[DFT-r2SCAN] RbLiTiO3 (Cmcm): ⟨V_Bader⟩(Rb) = 21.8 Å^3, ⟨V_Bader⟩(Li) = 3.4 Å^3, ⟨V_Bader⟩(Ti) = 7.5 Å^3, ⟨V_Bader⟩(O) = 15.5 Å^3
[DFT-r2SCAN] CsCdRhF6 (Imma): ⟨V_Bader⟩(Cs) = 40.1 Å^3, ⟨V_Bader⟩(Cd) = 14.3 Å^3, ⟨V_Bader⟩(Rh) = 12.2 Å^3, ⟨V_Bader⟩(F) = 15.3 Å^3
[DFT-r2SCAN] Pd9BiSb2 (P4/mmm): ⟨V_Bader⟩(Pd) = 16.2 Å^3, ⟨V_Bader⟩(Bi) = 19.1 Å^3, ⟨V_Bader⟩(Sb) = 17.4 Å^3
[r2SCAN+rVV10] CsYTiS4 (P21/m): ⟨V_Bader⟩(Cs) = 38.9 Å^3, ⟨V_Bader⟩(Y) = 15.0 Å^3, ⟨V_Bader⟩(Ti) = 9.8 Å^3, ⟨V_Bader⟩(S) = 32.9 Å^3
[DFT-r2SCAN] VRu3 (Pmm2): ⟨V_Bader⟩(V) = 9.4 Å^3, ⟨V_Bader⟩(Ru) = 14.8 Å^3
[DFT-r2SCAN] Hf2S3 (Cc): ⟨V_Bader⟩(Hf) = 12.8 Å^3, ⟨V_Bader⟩(S) = 24.7 Å^3
[r2SCAN+rVV10] C10H13O11Pr (P-1): ⟨V_Bader⟩(Pr) = 16.4 Å^3, ⟨V_Bader⟩(H) = 3.4 Å^3, ⟨V_Bader⟩(C) = 8.5 Å^3, ⟨V_Bader⟩(O) = 15.9 Å^3
[DFT-r2SCAN] YZr2NiCu2Al3 (Amm2): ⟨V_Bader⟩(Y) = 14.9 Å^3, ⟨V_Bader⟩(Zr) = 15.6 Å^3, ⟨V_Bader⟩(Ni) = 24.3 Å^3, ⟨V_Bader⟩(Cu) = 22.4 Å^3, ⟨V_Bader⟩(Al) = 12.7 Å^3
[r2SCAN+rVV10] TcIBr3 (Cc): ⟨V_Bader⟩(Tc) = 14.4 Å^3, ⟨V_Bader⟩(I) = 42.1 Å^3, ⟨V_Bader⟩(Br) = 32.7 Å^3
[DFT-r2SCAN] MgMn4Sn6 (I-42m): ⟨V_Bader⟩(Mg) = 9.4 Å^3, ⟨V_Bader⟩(Mn) = 14.5 Å^3, ⟨V_Bader⟩(Sn) = 27.9 Å^3
[DFT-r2SCAN] SrCaGa (C2/m): ⟨V_Bader⟩(Sr) = 26.9 Å^3, ⟨V_Bader⟩(Ca) = 21.8 Å^3, ⟨V_Bader⟩(Ga) = 51.8 Å^3
[DFT-r2SCAN] YCoSb2 (P4/nmm): ⟨V_Bader⟩(Y) = 16.0 Å^3, ⟨V_Bader⟩(Co) = 14.7 Å^3, ⟨V_Bader⟩(Sb) = 29.2 Å^3